{"compound": "Bi6IO12", "space_group": "R-3", "method": "r²SCAN+rVV10", "heat of formation [eV atom⁻¹]": -1.12}
{"compound": "Ag5 Al5 Sr2", "space_group": "Pmmm", "method": "r²SCAN, harmonic", "lowest zone-center optical phonon frequency from r2SCAN (imaginary modes shown as negative) [1/cm]": 68, "r2SCAN wavenumber of the highest optical mode at Γ excluding the non-analytical term [1/cm]": 333, "r2SCAN minimum phonon frequency ω_min over cell-doubling modes (< 0 if imaginary) [1/cm]": 41, "softest unstable phonon frequency calculated with the r2SCAN functional (negative, or 0 if there is none) [1/cm]": 0, "maximum phonon frequency (r2SCAN) [1/cm]": 348, "centre of gravity of the r²SCAN vibrational density of states [1/cm]": 150}